{"formula": "α-cristobalite SiO2(101) surface with 4.9 single silanol groups/nm²", "case": "reaction Ga-O-H* + AlMe3 → Ga-O-AlMe2* + CH4 (next cycle's ligand exchange; following O-H* + GaMe3 → O-GaMe2* + CH4 and then O-GaMe2* + H2O → O-GaMe(OH)* + CH4 and then O-GaMe(OH)* + H2O → O-Ga(OH)2* + CH4; the grafted Ga is bonded to one O and one OH of the surface), 1.63 nm² cell", "xc": "HSE06-D3(BJ)//r2SCAN+rVV10", "remark": "not checked against measurements; the starting surface has a lower form", "binding energy of the reactant to the surface (negative if bound) [eV]": -1.41, "net energy change from isolated reactants to isolated products [eV]": -2.04, "reaction energy from separated reactants to separated products at the most favorable site found [eV]": -2.24, "ΔE (separated reactants → adsorbed products, before desorption) [eV]": -2.14, "desorption energy of the gas-phase product [eV]": 0.10}